| Compound | Symmetry | Functional | Remark | Electron effective mass [m0] |
|---|---|---|---|---|
| Th2PO2I | P4mm | DFT (PBEsol) | - | 0.31 |
| Sn4GeSiO8 | No. 156 | mBJ | doubtful | 0.62 |